Formula & System & Theory & Remark & Result \\
\hline
MFM capacitor at 0 V (ferroelectric: Pca21 Hf0.5Zr0.5O2 (001), both electrodes: Ta (001)) & 8 cation planes thick, ordered alloy, bcc Ta strained to fit the film, abrupt single-domain model, polarization counted from cubic fluorite, at the interface that the polarization points away from & r2SCAN+rVV10 & not checked against measurements & O(film)–Ta(electrode) contacts per unit interface area 15.1 per nm²; shortest O(film)–Ta(electrode) distance 2.06 Å; mean contact distance between the film's oxygen and the electrode's tantalum atoms 2.15 Å; Zr(film)–Ta(electrode) contacts per unit interface area 11.4 per nm²; shortest Zr(film)–Ta(electrode) distance 2.88 Å; mean contact distance between the film's zirconium and the electrode's tantalum atoms 3.49 Å \\
Si2N2O (amorphous, surface groups per nm²: 1.7 NH2, 3.4 OH, 3.4 NH) & etch step (*NH)2(*O)Si(OH) + HF(g) + NH3(g) → (*NH)2(*O)SiF + H2O(g) + NH3(g) (HF replacing OH, with NH3 as the proton's relay), cleavage of the 1.62 Å bond of the Si initially coordinated by O at 1.62 and 1.66 Å and N at 1.70 and 1.73 Å, cell area 1.18 nm² & r2SCAN+rVV10 & one patch of a glass that a learned potential made; one site of one small amorphous model; the saddle covers only a later part of the step; the surface is metastable, as it has a lower form & Si-F distance at the transition state (a bond that the reaction forms) 1.67 Å; N-H distance at the transition state (a bond that the reaction forms) 1.01 Å; O-H distance at the transition state (a bond that the reaction forms) 1.06 Å; scissile F–H bond length in the transition structure 2.40 Å; scissile N–H bond length in the transition structure 1.55 Å; scissile Si–O bond length in the transition structure 1.93 Å \\